Task: estimate the HSE result for Sn substituting for Zn in zinc-blende ZnS [F-43m] (1 in 16).
Answer: calculated maximum bandgap in the neighbourhood of the Fermi energy 1.885 eV and calculated gap between the highest occupied and lowest unoccupied levels 1.885 eV
In experiments on undoped ZnS (β, F-43m), the band gap is 3.66 eV.

Task: estimate the LDA result for Sc2S3 [Fddd].
Answer: calculated maximum bandgap in the neighbourhood of the Fermi energy 0.872 eV and calculated gap between the highest occupied and lowest unoccupied levels 0.872 eV
Measurements on it find a band gap of 2.8 eV.

Task: estimate the HSE result for a sodium atom occupying a calcium lattice site (Na_{Ca}) in tilasite (CaMgAsO4F) (on 1 of 4 sublattice sites).
Answer: calculated maximum bandgap in the neighbourhood of the Fermi energy 4.427 eV, calculated gap between the highest occupied and lowest unoccupied levels 1.688 eV, cell spin magnetic moment 1 μ_B and largest single-site spin moment (m_max) 0.436 μ_B

Q: What does PBE0 give for Al substituting for Sc (site 3 of 4) in YSc7N8 [Pmmm] (1 in 14)?
A: The calculated maximum bandgap in the neighbourhood of the Fermi energy is 1.717 eV and the calculated gap between the highest occupied and lowest unoccupied levels is 1.717 eV.

Task: estimate the SOGGA result for a neutral vacancy on the oxygen sublattice (V_{O}) in tetragonal Fr2MoOCl5 [I4mm] (36-atom simulation cell) (remark: doubtful).
Answer: calculated maximum bandgap in the neighbourhood of the Fermi energy 1.071 eV

Q: What does DSH give for monoclinic K2Se5 (dipotassium pentaselenide) [C2/m]?
A: The calculated maximum bandgap in the neighbourhood of the Fermi energy is 1.737 eV and the calculated gap between the highest occupied and lowest unoccupied levels is 1.737 eV.

Task: estimate the LDA result for rhombohedral Ba3V2O8 (barium orthovanadate) [R-3m].
Answer: calculated maximum bandgap in the neighbourhood of the Fermi energy 3.795 eV and calculated gap between the highest occupied and lowest unoccupied levels 3.795 eV
Experiment gives it an optical gap of 4.0 eV (rhombohedral, fundamental absorption boundary, optical absorption).

Task: estimate the r2SCAN+rVV10 result for an iron atom occupying an aluminum lattice site (Fe_{Al}) in pseudobrookite-type dialuminium titanium pentaoxide (on 1 of 12 sublattice sites).
Answer: calculated maximum bandgap in the neighbourhood of the Fermi energy 1.959 eV and calculated gap between the highest occupied and lowest unoccupied levels 1.959 eV